{"formula": "C6H10Cl4N4Pt", "sg": "P-1", "case": "at 1.5 GPa", "xc": "rVV10", "theoretical band gap [eV]": 2.05}
{"formula": "rhombohedral Al2Co3Ti3", "sg": "R32", "case": "lattice fixed to that of Mo3Co3Al2", "xc": "N12", "theoretical band gap [eV]": 0.00}
{"formula": "orthorhombic AuBa2Ca", "sg": "Pmmn", "case": "-0.8% (100) biaxial strain", "xc": "OFR2", "theoretical band gap [eV]": 0.00}
{"formula": "tetragonal CrTi2", "sg": "I4/mmm", "xc": "r2SCAN", "theoretical band gap [eV]": 0.00}
{"formula": "rhombohedral Ga7N4P2Sb", "sg": "R3m", "xc": "HISS", "theoretical band gap [eV]": 0.00}
{"formula": "ZrVS3Se", "sg": "Pm", "case": "-1.5% uniaxial strain along [010]", "xc": "HISS", "remark": "doubtful: the run may have ended in a false, metastable or unconverged electronic or spin state", "theoretical band gap [eV]": 0.00}
{"formula": "tetragonal CCr2PtW", "sg": "P4/mmm", "xc": "HISS", "theoretical band gap [eV]": 0.00}
{"formula": "rhombohedral LiH3N3C3S3Cl", "sg": "R3m", "xc": "HSE06", "theoretical band gap [eV]": 2.80}
{"formula": "tetragonal BaGe2IrPt", "sg": "I-4m2", "xc": "HSE06", "theoretical band gap [eV]": 0.00}
{"formula": "SrRh6Sn3As", "sg": "P-6m2", "xc": "optB86b-vdW", "theoretical band gap [eV]": 0.00}
{"formula": "trigonal Br6SbSnTl", "sg": "P312", "case": "-2.4% (0001) biaxial strain", "xc": "DD-r2SCANH", "theoretical band gap [eV]": 3.31}
{"formula": "Cd3Zn2Te4Se", "sg": "Cm", "case": "at 3 GPa", "xc": "PBEsol", "theoretical band gap [eV]": 0.78}